Calculated properties

According to r2SCAN with HSE06 band edges, S on F's site in Ba2InO3F (space group P4/nmm) (remark: further charges may be stable) has an unpaired-spin count for q = 0 of 1 and an unpaired-spin count for q = -1 of 0.00. According to r2SCAN meta-GGA, a neutral Y vacancy in Y(SeO4)F (space group C2/m) (Y-rich) has a defect formation enthalpy ΔHf of 17.55 eV.